First-principles data

Compound; System; Method; Remark; Mean bond length ⟨r⟩ of the stretching bonds [angstrom]
otherwise H-covered Si(001)-2×1; "band of the Si-Si stretch of SiH2 bonded to two Si (mixed with the Si-Si stretch of SiH3 bonded to Si; motion of the slab's own bonds; one mode per cell) at the reacting site after the step Si2H6(g) → Si2H5* + H* (at the two atoms of one dimer (bare Si and bare Si)), 2.4 nm² cell"; rev-vdW-DF2; the product may have lower forms; 2.361
hydroxylated α-cristobalite SiO2(101) (single silanols, 4.9 OH/nm²); "band of the symmetric N-C stretch of CH3 bonded to N (mixed with the rock of CH3 bonded to N; 2 modes per cell) at the reacting site before the step O-Hf(C5H5)(NMe2)2* → O-HfH(C5H5)(NMe2)* + MeN=CH2 (earlier: HfCp(NMe2)3 binds at O-H and loses NMe2 as HNMe2), computational cell 1.6 nm² in area"; DFT-PBEsol; -; 1.457